Calculated properties

Crystal, Space group, Method, Remark, Result, experiment
tetragonal Fe4B, P4/mbm, DFT (r2SCAN), -, largest atomic moment 2.94 μB; magnetisation 2.17 T; size of the spin polarisation at Fermi level 47 %; lead of parallel spins over the best other order 179 meV per magnetic atom, Fe4B (amorphous): saturation magnetisation = 1.58 T (298 K)
Cu5FeS4, P-42m, DFT (r2SCAN), -, largest atomic moment 3.35 μB; magnetisation 0.00 T; lead of parallel spins over the best other order -82 meV per magnetic atom, -
LuRu3BeB, P-6m2, DFT (r2SCAN), -, largest atomic moment 0.20 μB; magnetisation 0.09 T; size of the spin polarisation at Fermi level 12 %; lead of parallel spins over the best other order 2 meV per magnetic atom, -
BaFeO4, Pnma, r2SCANh, -, largest atomic moment 1.36 μB; magnetisation 0.00 T; lead of parallel spins over the best other order -5 meV per magnetic atom, -
monoclinic Li2TcO3, C2/m, DFT (r2SCAN), -, largest atomic moment 0.98 μB, -
triclinic Mn12F23, P1, r2SCAN+U+rVV10, -, largest atomic moment 4.27 μB; magnetisation 0.00 T; lead of parallel spins over the best other order -12 meV per magnetic atom, -
monoclinic CuNi2O3, C2/m, r2SCAN+U, -, largest atomic moment 1.65 μB; magnetisation 0.00 T, -
rhombohedral Eu2CoH6Cl, R-3m, DFT (r2SCAN), -, largest atomic moment 6.66 μB; magnetisation 1.27 T; lead of parallel spins over the best other order 3 meV per magnetic atom, -
KAgCoTe2, Cccm, r2SCAN+rVV10, -, largest atomic moment 2.19 μB; magnetisation 0.00 T; lead of parallel spins over the best other order -145 meV per magnetic atom, -
tetragonal CuAlCr2Se4, I-4, r2SCAN+rVV10, -, largest atomic moment 3.54 μB; magnetisation 0.51 T; size of the spin polarisation at Fermi level 100 %; lead of parallel spins over the best other order 34 meV per magnetic atom, -
orthorhombic LiCrSiO4, Imma, DFT (r2SCAN), -, largest atomic moment 2.39 μB; magnetisation 0.00 T; lead of parallel spins over the best other order -25 meV per magnetic atom, -
tetragonal GdPd6Ag, P4/mmm, DFT (r2SCAN), the magnetic order is undecided, largest atomic moment 7.01 μB; magnetisation 0.00 T; size of the spin polarisation at Fermi level 0.0 %; lead of parallel spins over the best other order -1 meV per magnetic atom, -
triclinic LiFe(AsO4)(OH), P-1, r2SCAN+rVV10, -, largest atomic moment 3.96 μB; magnetisation 0.00 T; lead of parallel spins over the best other order -70 meV per magnetic atom, -
orthorhombic ordered Sr0.5Ca0.5Co2As2, Cmmm, DFT (r2SCAN), -, largest atomic moment 0.77 μB; magnetisation 0.20 T; size of the spin polarisation at Fermi level 22 %; lead of parallel spins over the best other order 2 meV per magnetic atom, -
orthorhombic U9B2N9, Cmmm, DFT (r2SCAN), -, largest atomic moment 1.56 μB; magnetisation 0.00 T; size of the spin polarisation at Fermi level 0.0 %; lead of parallel spins over the best other order -7 meV per magnetic atom, -
rhombohedral V2AlB6, R-3m, DFT (r2SCAN), -, largest atomic moment 0.85 μB; magnetisation 0.00 T; size of the spin polarisation at Fermi level 0.0 %; lead of parallel spins over the best other order -49 meV per magnetic atom, -
orthorhombic Sc2NiSi2, Immm, DFT (r2SCAN), -, largest atomic moment 0.12 μB; magnetisation 0.07 T; size of the spin polarisation at Fermi level 3 %; lead of parallel spins over the best other order 3 meV per magnetic atom, -
tetragonal La3UGe8, P-4m2, DFT (PBE), -, largest atomic moment 2.46 μB; magnetisation 0.12 T; size of the spin polarisation at Fermi level 43 %; lead of parallel spins over the best other order 7 meV per magnetic atom, -
monoclinic CoFeSe4, P2_1/c, r2SCAN+rVV10, -, largest atomic moment 1.13 μB; magnetisation 0.12 T; size of the spin polarisation at Fermi level 94 %; lead of parallel spins over the best other order 22 meV per magnetic atom, -
cubic Co3Rh4Ga, Im-3m, DFT (PBE), -, largest atomic moment 2.11 μB; magnetisation 1.02 T; size of the spin polarisation at Fermi level 83 %; lead of parallel spins over the best other order 20 meV per magnetic atom, -
K2Mn5Cl12, P-1, r2SCAN+U+rVV10, -, largest atomic moment 4.50 μB; magnetisation 0.00 T; lead of parallel spins over the best other order -1 meV per magnetic atom, -
orthorhombic K3CrMn2P3, Pmmn, DFT (r2SCAN), -, largest atomic moment 3.86 μB; magnetisation 0.00 T; size of the spin polarisation at Fermi level 0.0 %; lead of parallel spins over the best other order -375.2 meV per magnetic atom, -
tetragonal Li5Co3As4, P-42m, DFT (r2SCAN), -, largest atomic moment 1.39 μB; magnetisation 0.18 T; size of the spin polarisation at Fermi level 5 %; lead of parallel spins over the best other order 7 meV per magnetic atom, -
trigonal V3Ru2Rh4Ga3, P-3m1, DFT (r2SCAN), -, largest atomic moment 1.44 μB; magnetisation 0.29 T; size of the spin polarisation at Fermi level 93 %; lead of parallel spins over the best other order 15.5 meV per magnetic atom, -